Calculated properties

We ran r2SCANh on CsAuO2 (space group Pmma) and found that its computed minimum vertical gap between the valence and conduction bands is 3.18 eV, its ρ is 5.70 g cm⁻³ and its formation energy ΔEcp relative to the most competing phases is 76 meV/atom.

When Cs3FeSe3 (space group P-1) is calculated with r2SCAN+rVV10, the maximum local magnetic moment is 3.56 μ_B, the saturation magnetization is 0.00 T and the min(E_non-FM) − EFM is -144.1 meV per magnetic atom.